Computed values

TaPd₅ (C2/m), slab: large by RPBE (remark: −0.98 eV and −1.04 eV on other faces) -> ΔE_O (RPBE) -0.31 eV